DFT results

Task: estimate the DFT-LDA result for Nb2C [P-3m1].
Answer: density of states within about 0.2 eV of the Fermi level 0.497 states/eV per atom and mean Fermi velocity 2.976 10⁵ m/s

Task: estimate the DFT (PBE) result for the neutral point defect As_In in orthorhombic In2GaAlAs4 [Pmm2] (32-atom cell, from the pure elements).
Answer: formation energy 1.57 eV

Task: estimate the HSE06@PBE result for monoclinic Cd3HgSTe2Se [Cm].
Answer: calculated widest gap near the Fermi level 0.819 eV and calculated gap between filled and empty levels 0.819 eV

Q: What does r2SCAN+D4 give for an atomically thin sheet of hexagonal BiTeI [P63mc] (1 layer)?
A: The cleavage energy is 0.19 J/m2.

Task: estimate the Stillinger-Weber (force field) result for CdZnSe2 [Cm].
Answer: volume 25.1 Å³/atom

Q: What does DFT (PBE) give for monoclinic ordered InP0.5Sb0.5 [Cm]?
A: The volume is 31.1 Å³/atom.

Task: estimate the DFT (PBEsol) result for the (11-20) surface of hexagonal CdSe [P63/mmc] (6.1 Å film).
Answer: surface energy 0.42 J/m2

Q: What does PET-OMAD-S (machine-learned potential) give for hexagonal WP [P-6m2]?
A: The formation energy is -0.49 eV/atom.

Q: What does r2SCAN+D3(BJ)+SOC give for cubic HgReO3 [Pm-3m]?
A: The density of states within about 0.4 eV of the Fermi level is 0.523 states/eV per atom.

Task: estimate the LAK result for the neutral point defect V_P (next to 6 Nb) in hexagonal TaNb2P3 [P-6m2] (24-atom cell).
Answer: density of states within about 0.4 eV of the Fermi level 0.315 states/eV per atom

Q: What does optB86b-vdW give for scheelite-type SrWO4?
A: The calculated smallest direct gap is 4.350 eV.

Task: estimate the DFT-LDA result for the (11-20) surface of hexagonal-diamond Ge [P63/mmc] (4.0 Å film, hydrogen-capped).
Answer: calculated smallest direct gap 2.884 eV

Task: estimate the BLYP result for the (010) surface of orthorhombic FePdNi [Imm2] (5.3 Å film) (remark: doubtful: it includes the strain energy of another functional's geometry).
Answer: surface energy 1.62 J/m2

Q: What does r2SCAN+SOC give for the neutral point defect Cu_i in triclinic ordered Sn0.0625Ge0.1875Si0.75 [P1] (32-atom cell, from the pure elements) (remark: doubtful: it includes the strain energy of another functional's geometry)?
A: The formation energy is 1.67 eV.

Q: What does DFT (PBE) give for the (100) surface of orthorhombic InGaPAs [Pmn21] (4.1 Å film)?
A: The calculated smallest direct gap is 1.784 eV.

Task: estimate the DFT (r2SCAN) result for the (100) surface of LaRhGe3 [I4mm] (6.7 Å film).
Answer: work function 3.99 eV

Task: estimate the DFT (PBEsol) result for the (110) surface of FeCu [P4/mmm] (7.0 Å film).
Answer: density of states within about 0.2 eV of the Fermi level 0.860 states/eV per atom, spin polarisation near the Fermi level -60.17 % and largest spin moment on one atom 2.822 μB

Task: estimate the DFT (r2SCAN) result for an atomically thin sheet of ordered GaSe0.5Te0.5 (remark: doubtful).
Answer: ionization energy 5.80 eV

Q: What does r2SCAN+D3(BJ) give for an atomically thin sheet of tetragonal GeS2 [P42/nmc] (2 layers)?
A: The ionization energy is 5.93 eV.

Q: What does DFT (PBE) give for the neutral point defect V_O in rhombohedral PtCoO2 [R-3m] (28-atom cell)?
A: The density of states within about 0.4 eV of the Fermi level is 0.324 states/eV per atom.

Task: estimate the DFT (PBEsol) result for the neutral point defect N_C in triclinic TiNbCN [P-1] (32-atom cell).
Answer: density of states within about 0.4 eV of the Fermi level 0.352 states/eV per atom

Q: What does DFT (r2SCAN) give for the point defect W_Mo in MAX-phase Mo2GaC (25% W)?
A: The lattice constant a is 3.064 Å, the lattice constant c is 13.07 Å, the mean distance from the doped site to its 3 nearest neighbours is 2.117 Å and the change in volume per atom is 0.035 %.

Q: What does DFT (PBE) give for monoclinic Ir4Ni3PdGe3Si5 [Pm]?
A: The density of states within about 0.4 eV of the Fermi level is 0.315 states/eV per atom.

Q: What does DFT (PBE) give for the (010) surface of monoclinic ScIn2AlN4 [Cm] (8.5 Å film) (remark: doubtful: it includes the strain energy of another functional's geometry)?
A: The surface energy is 1.38 J/m2.

Q: What does SevenNet-0+D3(BJ) (machine-learned potential) give for rhombohedral In4Si3GeO14 [R-3m]?
A: The volume is 10.0 Å³/atom.

Q: What does PET-OMat-S (machine-learned potential) give for monoclinic Cs2Hg2Sb2Se3S3 [Cm]?
A: The volume is 32.9 Å³/atom.

Q: What does DFT (PBEsol) give for rhombohedral InAlO3 [R3c]?
A: The formation energy is -2.36 eV/atom.

Task: estimate the DFT (PBEsol) result for an atomically thin sheet of CoCrS2Br2 (remark: doubtful).
Answer: work function 5.50 eV

Q: What does vdW-DF2 give for an atomically thin sheet of Al3GaTe2Se2 (remark: doubtful)?
A: The ionization energy is 5.15 eV.

Q: What does rVV10 give for PtPdSe4 [P2/m]?
A: The density of states within about 0.4 eV of the Fermi level is 0.367 states/eV per atom.

Q: What does rSCAN give for AgCl [P63mc]?
A: The calculated band gap is 1.53 eV.
Measurements on AgCl (Fm-3m) find a band gap of 3.2 eV (indirect).

Q: What does RPBE give for the (110) surface of tetragonal ordered W0.2Mo0.8 [I4/m] (14.8 Å film)?
A: The work function is 3.19 eV.